Simulation summary

HSE06 run on disodium molybdate (space group Pnma) finished: calculated electronic band gap = 6.0 eV; vs expt.: Na2MoO4 (Fd-3m): optical gap 4.57 eV (absorption edge from [F(R)hv]^2 plot, UV-Vis diffuse reflectance)
the study of doping limits (r²SCAN, against HSE06's band edges) run on K₃Nb₂O₉Ta (space group Cmm2) finished: p-type doping limit relative to the valence band maximum = 0.98 eV, E_C − E_F at the n-type doping limit = -1.18 eV
r2SCAN run on Al₃MoNbSi₃Ti (space group Fdd2) finished: atomic volume = 15 A^3/atom
r2SCAN run on monoclinic copper(II) niobate finished: magnetic moment = 0.0 μB per atom
r²SCAN+rVV10 run on (100) NbS₄Tl₃ surface (space group Pnma) finished: specific surface energy = 0.3 J m⁻²
r²SCAN+rVV10 run on LaAcGaN3 (space group C2/c) finished: rigidity modulus = 61 GPa, Young's modulus = 159 GPa
r2SCAN run on (011̄3) Pd₅Rh surface (space group P3̄m1) finished: specific surface energy = 1.7 J m⁻²
r2SCAN run on (101̄0) bismuth orthoborate surface (space group R3̄) finished: specific surface energy = 0.2 J m⁻²
r²SCAN+rVV10 run on B₃FN₂O (space group P1) finished: formation energy per atom = -2.0 eV/atom
HSE06 run on AgH₂PS (space group P2₁/c) finished: calculated electronic band gap = 3.0 eV
r2SCAN run on AlCoO₃ (space group R3c) finished: magnetic moment = 0.0 μB per atom
DD-RSH-CAM, as a correction to r²SCAN+rVV10 run on (001) HgMg₂Te₃ surface (space group Pnnm) finished: ionization energy (IE) calculated with the DD-RSH-CAM hybrid functional = 6.07 eV, EA (DD-RSH-CAM) = 3.63 eV
r2SCAN run on (201̄) C₅Hf₅Nb surface (space group C2/m) finished: specific surface energy = 2.0 J m⁻²
r2SCAN run on Ga₂Mo (space group Fddd) finished: rigidity modulus = 67 GPa, Young's modulus = 176 GPa
r2SCAN run on (001) AuTiW₂ surface (space group P4/nmm) (remark: on (001), O next to Au, H to Au and Ti) finished: H₂O dissociation barrier relative to the adsorbed molecule at the r2SCAN level = 1.52 eV, r2SCAN H₂O(g) dissociative chemisorption barrier = 1.29 eV, r2SCAN energy of H₂O fragments coadsorbed on neighboring sites = 0.52 eV, TS energy for H₂O bond scission calculated with the r2SCAN meta-GGA = 1.29 eV
r2SCAN run on Ag₅BiF₈ (space group I4̄m2) finished: calculated electronic band gap = 1.8 eV
r2SCAN run on SrSiAs2 (space group I-42d), (102) surface finished: specific surface energy = 0.7 J m⁻²
B3LYP run on BCd₁₁LiO₂₄Zn₁₁ (space group P1) finished: calculated electronic band gap = 2.1 eV
r²SCAN+rVV10 run on Sb₂Sn₄Te (space group R3̄m) finished: rigidity modulus = 30 GPa, Young's modulus = 74 GPa
r²SCAN+rVV10 run on tantalum disulphide (space group P6̄c2) finished: sliding barrier ΔE_slide = 0.15 meV/Å^2, barrier height for layer gliding (at the higher-barrier gap where there are two) = 0.15 meV/Å^2
r2SCAN run on Ca2Sc8Pt9 (space group R-3m) finished: formation energy per atom = -1.2 eV/atom
LDA run on GePd₃Pt₃Sb₂ (space group P6̄2m) finished: formation energy per atom = -0.4 eV/atom
HSE06 run on γ-trisilicon tetranitride finished: magnetic moment = 0.0 μB per atom
r2SCAN run on Cu₂₉O₁₆ (space group R3̄m) (remark: the magnetic order is undecided) finished: largest site-resolved magnetic moment = 0.08 μ_B, magnetisation μ_0M = 0.03 T, absolute DOS spin polarization at E_F = 36 %, energy by which FM order is favored over the best competing order = 0.0 meV per magnetic atom